First-principles data

Compound & Symmetry & Method & Bulk modulus B$_0$ [GPa] \\
\hline
hexagonal PtSr & P6$_3$/mmc, #194 & r2SCAN & 62 \\
FePdAgAu & P4mm & r2SCAN & 144 \\
orthorhombic PdNi$_2$Fe$_3$ & Cmmm, #65 & r2SCAN & 188 \\
Ba8Sn2Sb & C2/m & r2SCAN & 17 \\
hexagonal AuAgPd$_3$Sr & P$\bar{6}$m2, #187 & r2SCAN & 107 \\
orthorhombic CuMo$_3$Ti$_4$ & Pmmm, #47 & r2SCAN & 168 \\
triclinic Ta$_3$VP$_6$O$_{24}$ & P1, #1 & r²SCAN+U & 72 \\
perovskite WLaN$_3$ & - & r2SCAN & 182 \\